Calculated properties

Calculations on a sheet of V2CS2 (P-3m1) (2 layers) with r2SCAN+D3(BJ) yield a computed band gap E_g of 0.00 eV.

Calculations on the (010) surface plane of V₂CuGa (P2₁/m) (7.8 Å film) with HISS yield a computed band gap E_g of 0.00 eV.